Computed values

When Sc6Pt5Ag (Immm) is calculated with DFT (r2SCAN), the density is 10.40 g/cm³, the signed distance to the hull of all other phases (positive above) is 9 meV atom⁻¹, the E_coh is 5.77 eV per atom and the DOS at the Fermi level is 0.64 per eV per atom.
When the (112) facet of Ta4CoBe (I422) (ISPIN = 1) is calculated with DFT (r2SCAN), the electron work function is 4.16 eV.
When the (100) facet of rock salt YTe (Fm-3m) is calculated with DFT (r2SCAN), the electron work function is 3.21 eV.
We ran DFT (r2SCAN) on Sr2Zn3As2O2 (I4/mmm) and found that its cell volume per atom is 17.6 Å3/atom.
When the (110) facet of Fe5Ni4 (I4/mmm) is calculated with DFT (r2SCAN), the electron work function is 4.56 eV.
When La10Te19 (P42/n) is calculated with r2SCAN+rVV10, the calculated bandgap energy is 0.22 eV.
We ran DFT (r2SCAN) on Ruddlesden–Popper BaLa2In2O7 and found that its density is 6.85 g/cm³, its signed distance to the hull of all other phases (positive above) is -6 meV atom⁻¹ and its E_coh is 5.70 eV per atom.
We ran an estimate of Ce³⁺'s light (r2SCAN+U ΔSCF and a learned potential's force constants, scaled to measurement) on TlLaP2S6 (P21/c) and found that its estimated photon energy of 5d → 4f emission from trivalent cerium is 3.16 eV.
When Ca3Al2P4 (C2/c) is calculated with hybrid DFT (HSE06), the calculated Eg^dir is 1.92 eV, the density is 2.47 g/cm³ and the signed distance to the hull of all other phases (positive above) is -33 meV atom⁻¹. In the lab, it shows a density of 2.474 g/cm³ (monoclinic, 200 K, calculated from X-ray cell).
We ran r2SCAN+rVV10 on the (131) facet of Th3RuTe2 (C2/m) and found that its surface energy per unit area is 0.95 J m⁻².
When LiCeZnAs2 (P3m1) is calculated with r2SCAN+rVV10, the cell volume per atom is 21.4 Å3/atom.
When the (012) facet of AgGaTeSe (I212121) is calculated with DFT (r2SCAN) (remark: on (012), next to Ga and Se), the H2 dissociation barrier starting from the gas-phase molecule at the r2SCAN level is 0.782 eV, the adsorption energy ΔE_ads of H2 dissociated into neighboring fragments, calculated with r2SCAN is 0.01 eV and the r2SCAN TS energy for H2 dissociation relative to the gas-phase molecule and clean surface is 0.78 eV.
When Y2PdIn (Fm-3m) is calculated with DFT (r2SCAN), the cell volume per atom is 24.2 Å3/atom.
We ran DFT (r2SCAN) on BaSrNi2O6 (P-6m2) (ISPIN = 1) and found that its enthalpy of formation is -1.93 eV per atom.
We ran DFT (r2SCAN) on Lu2Fe2P2N (C2/m) and found that its minimum site-exchange energy of two unlike atoms is 3.09 eV.
We ran DFT (r2SCAN) on Cu2ZnSiSe2S2 (P1) and found that its shear modulus μ is 35 GPa and its E is 91 GPa.
We ran DFT (r2SCAN) on VFe14Al (Pm-3m) and found that its cell volume per atom is 11.8 Å3/atom.
When Sn2MoO6 (P42/mnm) is calculated with DFT (r2SCAN), the cell volume per atom is 11.9 Å3/atom.
We ran DFT (r2SCAN) on the (001) surface of Mn6Fe7 (P-1) and found that its surface energy per unit area is 2.12 J m⁻².
We ran DFT (r2SCAN) on ReNi2 (Immm) and found that its shear modulus μ is 127 GPa and its E is 333 GPa.
When PtSeS (P3m1) is calculated with hybrid DFT (HSE06), the calculated bandgap energy is 0.68 eV.
We ran DFT (r2SCAN) on MgScAlO4 (R3m) and found that its cell volume per atom is 10.8 Å3/atom.
We ran DFT (r2SCAN) on Mg4Ag3Al (Im-3m) and found that its cell volume per atom is 18.2 Å3/atom.
When CsK4CuAs2 (P63/mmc) is calculated with r2SCAN+rVV10, the shear modulus μ is 8 GPa and the E is 20 GPa.